Q: What does harmonic transition-state theory on optB88-vdW//rev-vdW-DF2 give for the reaction CH2NH2* → CHNH2* + H* on Ru(10-11) (remark: the same calculation in rev-vdW-DF2 missed its lab check on barriers)?
A: The log10 k_fwd (s⁻¹) at 200 °C is 10.0, the log10 k_fwd (s⁻¹) at 300 °C is 10.5, the log10 k_fwd (s⁻¹) at 400 °C is 10.9 and the log10(k_rev/s⁻¹) at 300 °C, per site at unit coverages is 7.1.

Task: estimate the harmonic transition-state theory on rev-vdW-DF2 result for SiHBr₂(a) → SiBr₂(a) + H(a) on the Mo(111) facet (remark: this method missed its lab check on barriers; the path may rise further; only an estimate, as no saddle converged; further bonds break past the saddle).
Answer: log10 k_fwd (s⁻¹) at 200 °C 11.6, log10 k_fwd (s⁻¹) at 300 °C 11.9, log10 k_fwd (s⁻¹) at 400 °C 12.2 and log10(k_rev/s⁻¹) at 300 °C, per site at unit coverages 8.1

Q: What does harmonic transition-state theory on r2SCAN+rVV10//rev-vdW-DF2 give for the reaction Rh(acac)(cod)* → Rh(cod)* + acac* on Rh(111) precovered with 0.6 acac per nm² (1.57 nm² cell, acac: acetylacetonate, cod: 1,5-cyclooctadiene) (remark: the same calculation in rev-vdW-DF2 missed its lab check on clean surfaces' barriers; DFT didn't follow the whole path; the slab's lower magnetic state isn't used; may be too fast, as any rise to the separated fragments isn't counted)?
A: The log10 k_fwd (s⁻¹) at 200 °C is 9.1, the log10 k_fwd (s⁻¹) at 300 °C is 9.9, the log10 k_fwd (s⁻¹) at 400 °C is 10.5 and the common logarithm of the reaction probability per surface collision from the gas phase at 300 °C, layer blocking not included is 0.0.